First-principles data

| Crystal | Space group | Case | Functional | Result |
|---|---|---|---|---|
| Co2VSi | Fm-3m | (110) surface, ending in Co2VSi over Co2VSi | DFT (r2SCAN) | Co magnetic moment (topmost sites, within atomic spheres) 0.40 Bohr magnetons; V magnetic moment (topmost sites, within atomic spheres) 1.32 Bohr magnetons |
| YbNi4Au | F-43m | (100) surface, ending in half a plane of Au over 2 Ni | DFT (r2SCAN) | Ni magnetic moment (topmost sites, within atomic spheres) 0.57 Bohr magnetons; Yb magnetic moment (topmost sites, within atomic spheres) 0.43 Bohr magnetons |
| L21 Co₂NbAl | - | (1 1 0) surface, outermost layer Co₂NbAl, subsurface Co₂NbAl | DFT (r2SCAN) | Co magnetic moment (topmost sites, within atomic spheres) 0.96 Bohr magnetons |
| FeNbF₆ | P1̄ | (0 1 1̄) surface, outermost layer F, subsurface 2 F | r²SCAN+U | Nb magnetic moment (topmost sites, within atomic spheres) 0.42 Bohr magnetons; Fe magnetic moment (topmost sites, within atomic spheres) 3.40 Bohr magnetons |
| Y₅Ir₂O₁₂ | C2/m | (1 0 0) surface, outermost layer 2 Y, subsurface 2 O | DFT (r2SCAN) | Ir magnetic moment (topmost sites, within atomic spheres) 0.57 Bohr magnetons |
| Ce4Ni6Al23 | C2/m | (001) surface, ending in 2 Al over Al | DFT (r2SCAN) | Ce magnetic moment (topmost sites, within atomic spheres) 0.70 Bohr magnetons |
| Sr₄Mn₃O₁₀ | Cmce | (1 0 0) surface, outermost layer a half layer of O, subsurface 2 O and Sr₄Mn₃O₄ | r²SCAN+U | Mn magnetic moment (topmost sites, within atomic spheres) 2.44 Bohr magnetons |
| PuB₆ | Pm3̄m | (1 0 0) surface, outermost layer a half layer of Pu, subsurface B | DFT (r2SCAN) | Pu magnetic moment (topmost sites, within atomic spheres) 4.72 Bohr magnetons |
| Yb₂O₂Se | P3̄m1 | (011̄1) surface, outermost layer O, subsurface Yb | DFT (r2SCAN) | Yb magnetic moment (topmost sites, within atomic spheres) 0.85 Bohr magnetons |
| CrTeSe₄ | P2/m | (1 0 0) surface, outermost layer Se, subsurface Se and CrTe | r²SCAN+rVV10 | Cr magnetic moment (topmost sites, within atomic spheres) 2.73 Bohr magnetons |
| ScMnRh₂ | P4/mmm | (1 1 1) surface, outermost layer ScMnRh₂, subsurface ScMnRh₂ | DFT (r2SCAN) | Mn magnetic moment (topmost sites, within atomic spheres) 4.13 Bohr magnetons; Rh magnetic moment (topmost sites, within atomic spheres) 0.32 Bohr magnetons |
| Ag₃MgF₆ | P2₁/c | (0 1 0) surface, outermost layer a half layer of F, subsurface a half layer of F, Ag, F, AgMg, F, Ag, 2 F, 2 F and Ag | DFT (r2SCAN) | Ag magnetic moment (topmost sites, within atomic spheres) 0.49 Bohr magnetons |
| V₃Co₂₀B₆ | Fm3̄m | (1 0 0) surface, outermost layer a half layer of V, subsurface B | DFT (r2SCAN) | V magnetic moment (topmost sites, within atomic spheres) 1.46 Bohr magnetons; Co magnetic moment (topmost sites, within atomic spheres) 1.72 Bohr magnetons |
| NbFe₆Al₅ | Immm | (1 0 0) surface, outermost layer NbFe₆Al₅, subsurface NbFe₆Al₅ | DFT (r2SCAN) | Fe magnetic moment (topmost sites, within atomic spheres) 2.68 Bohr magnetons |
| B-type Gd₂Si₂O₇ | - | (0 1 0) surface, outermost layer O (out of 3 O), subsurface O, 2 O (out of 3 O) and Si | DFT (r2SCAN) | Gd magnetic moment (topmost sites, within atomic spheres) 6.80 Bohr magnetons |
| Ba₂Cu₂FeF₁₂ | P1̄ | (0 0 1) surface, outermost layer a half layer of F, subsurface a half layer of F and Cu | DFT (r2SCAN) | Cu magnetic moment (topmost sites, within atomic spheres) 0.44 Bohr magnetons; Fe magnetic moment (topmost sites, within atomic spheres) 3.91 Bohr magnetons |
| NiPt | C2/m | (100) surface, ending in Pt over Ni | DFT (r2SCAN) | Pt magnetic moment (topmost sites, within atomic spheres) 0.30 Bohr magnetons; Ni magnetic moment (topmost sites, within atomic spheres) 1.08 Bohr magnetons |
| ZrVSi | P4/nmm | (1 0 1) surface, outermost layer a half layer of Si, subsurface V | DFT (r2SCAN) | V magnetic moment (topmost sites, within atomic spheres) 1.34 Bohr magnetons |
| Gd6MoO12 | R-3 | (0001) surface, ending in 3 O over 3 O and 3 Gd | DFT (r2SCAN) | Gd magnetic moment (topmost sites, within atomic spheres) 6.82 Bohr magnetons |
| Ca3Fe3SbSi2O14 | P321 | (10-10) surface, ending in O over Ca | r²SCAN+U | Fe magnetic moment (topmost sites, within atomic spheres) 3.70 Bohr magnetons |
| CuGeO₃ | P2₁/c | (1 0 2̄) surface, outermost layer O, subsurface CuGeO | DFT (r2SCAN) | Cu magnetic moment (topmost sites, within atomic spheres) 0.65 Bohr magnetons |
| YbAu₄ | I4/m | (1 2 1) surface, outermost layer YbAu₄, subsurface YbAu₄ | DFT (r2SCAN) | Yb magnetic moment (topmost sites, within atomic spheres) 0.25 Bohr magnetons |
| BiIrO₄ | P2₁/c | (1 0 0) surface, outermost layer O, subsurface Bi | DFT (r2SCAN) | Ir magnetic moment (topmost sites, within atomic spheres) 0.61 Bohr magnetons |
| CuSe₂O₅ | C2/c | (3 1 0) surface, outermost layer Se (out of SeO₂), subsurface 3 O, 2 O (out of SeO₂) and Cu₂Se₂ | r²SCAN+rVV10 | Cu magnetic moment (topmost sites, within atomic spheres) 0.63 Bohr magnetons |